First-principles data

crystal, symmetry, case, functional, remark, result
wurtzite ZnO, P63mc, "S on O's site next to a vacancy of O, charge +2, atom: S with 4 Zn at 2.21 to 2.28 Å, part of the defect", HSE06 ΔSCF on r²SCAN geometries, "such values missed their lab check, which had only other elements", ΔE_B(S 2p) relative to S_O (q = 0) 1.08 eV
2H-MoS2, "P63/mmc, no. 194", "missing S atom, 2H polytype, at the measured lattice, charge 0, atom: S with 3 Mo at 2.36 Å, 3.2 Å from the defect", r²SCAN ΔSCF, "such values missed their lab check, which had only other elements", binding-energy shift of the S 2p photoemission peak from its position in the defect-free material -0.05 eV; initial-state contribution to the S 2p core-level shift relative to the perfect crystal -0.10 eV; screening contribution to the S 2p binding-energy shift with respect to the pristine crystal 0.05 eV
α-quartz SiO2, -, "S incorporated on the O sublattice paired with P incorporated on the Si sublattice, charge -1, atom: S with 1 Si at 2.01 Å, part of the defect", HSE06 ΔSCF on r²SCAN geometries, "such values missed their lab check, which had only other elements", ΔE_B(S 2p) relative to S_O (q = 0) -3.08 eV
diamond cubic Si, "Fd-3m, no. 227", "substitutional Te paired with substitutional S, charge 0, atom: S with 3 Si at 2.31 Å, part of the defect", PBEsol ΔSCF on r²SCAN geometries, "such values missed their lab check, which had only other elements; one k-point can split like atoms by about 0.3 eV; less sure, as charge may have moved towards the hole", ΔE_B(S 2p) relative to S_Si (q = 0) -0.66 eV
2H-WS2, P63/mmc, "C on S's site next to C on S's site, 2H polytype, at the measured lattice, charge 0, atom: S with 3 W at 2.40 Å, 3.2 Å from the defect", r²SCAN ΔSCF, "such values missed their lab check, which had only other elements", binding-energy shift of the S 2p photoemission peak from its position in the defect-free material -0.22 eV; initial-state contribution to the S 2p core-level shift relative to the perfect crystal -0.17 eV; screening contribution to the S 2p binding-energy shift with respect to the pristine crystal -0.05 eV
monoclinic HfO2, -, "H interstitial paired with S incorporated on the O sublattice, charge -1, on the O site with 3 Hf at 2.04 to 2.14 Å, atom: S with 5 Hf at 2.38 to 3.14 Å and 9 O at 2.62 to 3.07 Å, part of the defect", PBEsol ΔSCF on r²SCAN geometries, "such values missed their lab check, which had only other elements", ΔE_B(S 2p) relative to S_O (q = 0) -0.18 eV
amorphous Al2O3 on single-layer MoS2, -, S atom (bonded to 3 Mo at 2.38 to 2.40 Å; 3.2 Å from the defect's centre; 1.5 Å into the monolayer MoS2 from the interface) at an O dangling bond (backed by one Al) (charge -1; 1.3 Å into the amorphous Al2O3 from the interface) in a stack, r²SCAN ΔSCF on HSE06+D3(BJ) geometries, atoms' shifts narrowly missed their lab check; one small model of the interface, core-level S 2p binding-energy shift (relative to the mean line inside the monolayer MoS2 without the defect) -0.08 eV
diamond-cubic Ge, -, "O interstitial paired with substitutional S, at the measured lattice, charge 0, atom: S with 3 Ge at 2.32 to 2.41 Å and 1 O at 2.91 Å, part of the defect", PBEsol ΔSCF on r²SCAN geometries, "such values missed their lab check, which had only other elements; one k-point can split like atoms by about 0.3 eV; less sure, as charge may have moved towards the hole", ΔE_B(S 2p) relative to S_Ge (q = 0) -0.14 eV